r²SCAN run on HfSe in P-6m2 finished: T_vis (daylight, 10 nm thick film) = 26 %, plasmonic FOM (−Re ε/Im ε) at 633 nm = 0.00, power reflection coefficient at 633 nm = 49 %, reflectance contrast between polarisations at 633 nm = 5 points, imaginary part of the interband dielectric function averaged over 800–2500 nm = 16.1, volume-normalized absorption cross-section of a small spherical particle in water, averaged over λ = 700–1350 nm = 3.22 μm² per μm³
r²SCAN run on WMg2N3 in C2/c finished: T_vis (daylight, 10 nm thick film) = 83 %, plasmonic FOM (−Re ε/Im ε) at 633 nm = 0.00, power reflection coefficient at 633 nm = 29 %, reflectance contrast between polarisations at 633 nm = 36 points, imaginary part of the interband dielectric function averaged over 800–2500 nm = 8.5, volume-normalized absorption cross-section of a small spherical particle in water, averaged over λ = 700–1350 nm = 7.3 μm² per μm³